Y2Ir2O7 (Fd-3m) | HSE | electronic density of states near the Fermi level (within about 0.4 eV) 0.336 states/eV per atom
HfIrAl5 (P4/mmm), neutral Ir-on-Al antisite (11-fold site), 56-atom cell, from the pure elements | r2SCAN-L (remark: doubtful: it includes the strain energy of another functional's geometry) | defect formation energy -0.36 eV
Ni4CuAl3 (No. 123) | HSE (remark: doubtful: it includes the strain energy of another functional's geometry) | formation energy -0.53 eV per atom
Ru3GeSi2 (P4/mmm) | r²SCAN | electronic density of states near the Fermi level (within about 0.2 eV) 0.149 states/eV per atom
Cd4LaZn (Pmma) | r²SCAN | volume per atom 23.2 Å³ per atom
Pt2GaSi (No. 11), neutral gallium-on-silicon antisite defect, 32-atom simulation cell, with respect to the elemental phases | r2SCAN+SOC (remark: doubtful: it includes the strain energy of another functional's geometry) | defect formation energy 0.13 eV
Zn2InAl2, (100) film, ~10 Å thick, indexed on the ordered crystal's axes, outermost In replaced by Mg | AM05 | E_vac − E_F 3.99 eV
ZrNb4Mn5 (No. 123), (110)-oriented surface, 6.5-Å-thick slab | HSE (remark: doubtful: it includes the strain energy of another functional's geometry) | surface energy σ 1.28 J/m²
Ga3TeSeS (Cm), sheet, 2 layers | r2SCAN+D3(BJ) | theoretical band gap 1.61 eV
Sc4SbTe3 (C2/m), Se substituting for Te (site 1 of 2), 1 in 18 | r2SCAN+D3(BJ)+SOC | electronic density of states near the Fermi level (within about 0.4 eV) 0.685 states/eV per atom
AgCu2Al4 (No. 107), (100)-oriented surface, 5.5-Å-thick slab | GGA-PBEsol (remark: doubtful: the cells may differ in a second way, such as a distortion that only some of them made, so their differences needn't come from the stated change) | E_vac − E_F 4.07 eV
Rb8Pt2AsP3 (Cm) | mTASK | electronic density of states near the Fermi level (within about 0.4 eV) 0.777 states/eV per atom